Calculated properties

[r²SCAN] ScTi3N4 [P63/mmc, no. 194]: formation energy = -1.97 eV/atom
[r²SCAN] TaNb4TiC3 [Cm]: density = 8.487 g/cm³, mean distance to the nearest neighbour = 2.155 Å, lattice constant a = 15.97 Å, lattice constant b = 3.149 Å, lattice constant c = 4.965 Å, β of the conventional cell = 94.24 °
[EAM (force field)] Pt3Ni [P4/mmm, no. 123], +0.8% [001] uniaxial strain: energy relative to the unstrained cell = 0.267 meV/atom, uniaxial stress, positive in tension = 0.766 GPa
[PET-OMat-S (machine-learned potential)] Ga4Al3P6As [R3m, no. 160]: shear modulus (Hill average) = 47.01 GPa, Young's modulus (Hill average) = 116.8 GPa, elastic constant C11 = 146.5 GPa, elastic constant C12 = 44.32 GPa, elastic constant C13 = 35.63 GPa, elastic constant C33 = 156.2 GPa
[HISS] Cr3Pt12Al [P4/mmm, no. 123]: calculated band gap = 0.00 eV
[r²SCAN] Ag2PdO2 [Immm, no. 71], (010)-plane biaxial strain: +1%: lowest optical phonon at the zone centre (negative if imaginary) = 35.16 cm⁻¹
[r2SCAN+D3(BJ)] technetium hexafluoride [P-31m, no. 162]: volume = 13.1 Å³/atom
[r2SCAN+D3(BJ)] La2SnI2 [R-3m, no. 166]: volume = 40.4 Å³/atom
[r²SCAN] KZrTe2 [R3m]: elastic constant C13 = 24.41 GPa, elastic constant C33 = 67.80 GPa, elastic constant C44 = 23.03 GPa, Poisson's ratio (Hill average) = 0.260, longitudinal speed of sound in a polycrystal = 3.600 km/s, transverse speed of sound in a polycrystal = 2.049 km/s
[BEEF-vdW] Cs2BaClI3 [Immm, no. 71] (remark: doubtful): hole mass (harmonic mean over directions) = 2.426 m_e
[vdW-DF-C09] tetrafluorosilane [C2/c, no. 15]: calculated band gap = 7.45 eV
[r²SCAN] Sr2BiSbO6 [R-3, no. 148], in the unit cell of Ca2BiSbO6: electron effective mass = 0.47 m_e
[HSE06+D3] In2Ga4Te5Se [Cm, no. 8], (010)-plane biaxial strain: +1.5%: lattice constant a = 18.13 Å, lattice constant b = 4.091 Å, lattice constant c = 10.83 Å, density = 5.224 g/cm³, mean distance to the nearest neighbour = 2.615 Å, shortest distance from Se to its first shell of neighbours = 2.453 Å
[PET-OMat-S (machine-learned potential)] HfNbCoSi2 [C2/m, no. 12], (010)-plane biaxial strain: +1.5%: energy relative to the unstrained cell = 5.438 meV/atom, mean in-plane stress, positive in tension = 3.839 GPa
[MACE-MPA-0 (machine-learned potential)] Pd2AuNiSn4 [P-3m1, no. 164]: formation energy = -0.36 eV/atom
[LDA] Al3BN3Sb [Amm2]: density of states within about 0.2 eV of the Fermi level = 0.151 states/eV per atom